Calculated properties

C dangling bond (backed by three Si, a C adatom over a second-layer C) with added H near the interface of SiO2 on the polar faces of 4H-SiC, 0.4 Å into the amorphous SiO2 from interface 1, the Si face (0001) of 4H-SiC against SiO2 by HISS (remark: one site in one model; a metastable level in HSE06; a lower structure may be missing; the defect moves or rebonds away from this site; the same calculation in HSE06 missed its lab check) → Et − Ev (+2/+1), 4H-SiC 1.62 eV